* Zn-doped GaAs (F-43m, 8.1×10²⁰ cm⁻³, 3.7% of Ga sites substituted), periodic array of neutral dopants, at the undoped r2SCAN lattice, site symmetry -43m: r²SCAN (remark: not checked against measurements) mean radius R$_{1}$ of the first coordination shell of Zn 2.431 Å, off-centre displacement of zinc 0.00 Å, average first-nearest-neighbor (1NN) distance at the host site prior to substitution 2.454 Å
* heavily zinc-doped InAs (F-43m, 1.1×10²¹ dopant atoms/cm³ on 6.25% of the indium sites), periodic array of neutral dopants, at the undoped r2SCAN+rVV10 lattice, site symmetry -43m: r²SCAN (remark: not checked against measurements) mean radius R$_{1}$ of the first coordination shell of Zn 2.483 Å, off-centre displacement of zinc 0.00 Å, average first-nearest-neighbor (1NN) distance at the host site prior to substitution 2.634 Å